At the r2SCAN+rVV10 level, Bi₂Se₃ (C2/m) shows a mean net atomic charge of Bi from Bader analysis of 1.05 e and a mean net atomic charge of Se from Bader analysis of -0.70 e. At the r²SCAN level, BaAg₂Ga₃ (Cmcm) shows a Ba 5p PDOS per atom integrated over occupied states of 5.9, an occupied Ba 5p band centre relative to EF of -14.10 eV, an Ag 4d PDOS per atom integrated over occupied states of 9.7, an occupied Ag 4d band centre relative to EF of -5.46 eV, a Ga 4s PDOS per atom integrated over occupied states of 1.3 and an occupied Ga 4s band centre relative to EF of -6.57 eV. At the r²SCAN level, La₃Mg₇Sn₄ (C2/m) shows a 44 component of the elastic stiffness tensor in Voigt notation of 46.2 GPa, a 55 component of the elastic stiffness tensor in Voigt notation of 24.6 GPa, a 66 component of the elastic stiffness tensor in Voigt notation of 40.9 GPa, a 15 component of the elastic stiffness tensor in Voigt notation of -5.2 GPa, a 25 component of the elastic stiffness tensor in Voigt notation of 1.7 GPa and a 35 component of the elastic stiffness tensor in Voigt notation of -0.3 GPa. At the HSE06 level, Cs₂FeAlSe₄ (C2) shows a calculated band-gap energy of 2.45 eV. According to r²SCAN, Lu₂Ni₁₂As₇ (P-6) has a formation energy per atom of -0.53 eV/atom. At the r2SCAN+U level, RbCu₄F₈ (C2/m) shows a μ_0M_s of 0.15 T and a degree of spin polarisation at the Fermi energy of -100 %. At the HSE06 level, Sr₂MnTiO₆ (Fm-3m) shows a calculated min. direct gap of 2.68 eV. At the r²SCAN level, VCr (Imma) shows a net magnetic moment μ of 0.00 Bohr magnetons per atom. According to r2SCAN+rVV10 shifted to the HSE06 gap, K2LiScP2 (Ibam) has a calculated E_onset − Eg of 0.47 eV, a direct optical absorption onset E_onset at 10 μm⁻¹ of 2.89 eV, an optical absorption coefficient for vertical transitions at a wavelength of 589 nm of 0.32 per μm and a limiting efficiency of a 0.5-micrometre-thick solar cell based on the direct absorption spectrum of 13.1 %. According to r²SCAN, Y2Pt5Cu2Au (P4/mbm) has an absorption cross section per particle volume (C_abs/V) for a small sphere immersed in water, 400 to 700 nm of 13 μm²/μm³ and an absorption cross section per particle volume (C_abs/V) for a small sphere immersed in water, 700 to 1350 nm of 4.2 μm²/μm³. At the r²SCAN level, YSc₂Mg₉ (R-3m) shows an electron count per formula unit in the interstitial region of 8.12. According to r2SCAN+U shifted to the HSE06 gap, K2TlFeF6 (P21/c) has a direct optical absorption onset E_onset at 1 μm⁻¹ of 4.20 eV, a calculated E_onset − Eg of 0.03 eV, a direct optical absorption onset E_onset at 10 μm⁻¹ of 5.18 eV, an optical absorption coefficient for vertical transitions at a wavelength of 589 nm of 0.00 per μm and a limiting efficiency of a 0.5-micrometre-thick solar cell based on the direct absorption spectrum of 0.0 %. At the r²SCAN level, Ti₅B₂P (I4/mcm) shows an average QTAIM atomic volume of Ti of 10.8 Å3, an average QTAIM atomic volume of B of 13.6 Å3 and an average QTAIM atomic volume of P of 22.0 Å3. According to r²SCAN, BaAgAu₂Ga (I-4m2) has an average volume per atom of 23.9 Å³/atom. According to r2SCAN+rVV10, Ba₅BiP₂ (I4/mcm) has a G-modulus of 19.3 GPa, a Young's modulus of 47.4 GPa, a Poisson's coefficient ν of 0.23, a density of 5.21 g/cm³, a bulk modulus B of 29.2 GPa and a universal anisotropy index (5G_V/GR + KV/KR − 6) of 0.09. According to r²SCAN, MgAu₄Al (C2/m) has a 46 component of the elastic stiffness tensor in Voigt notation of -1.0 GPa.